First-principles data

Calculations on FePt(100) in C2/m (slab thickness = 13.0 Å) with vdW-DF2 yield a DOS within ~0.2 eV of E_F of 0.795 states/eV per atom, a spin polarization around the Fermi energy of -59.12 % and a largest local magnetic moment (spin contribution) of 3.003 μ_B.